Computed values

cubic TaNb6Al (Pm-3) was studied in DFT-r2SCAN, where its density ρ equals 8.88 g cm⁻³, its cohesive energy Ec equals 6.40 eV atom⁻¹ and its DOS at the Fermi level equals 0.862 per eV per atom.
RaTaNbSe4 (Pbcm) was studied in DFT-r2SCAN, where its r2SCAN Boltzmann-transport lattice thermal conductivity κl along the best-conducting direction at 300 K equals 3.86 W m-1 K-1.
Within DFT-r2SCAN, cubic VFe3 (331) (Fm-3m) is found to have a WF of 4.23 eV.
Within r2SCAN+U, orthorhombic Zn2Ni2PdPtO8 (P2221) is found to have a magnetization M of 0.00 μB/atom.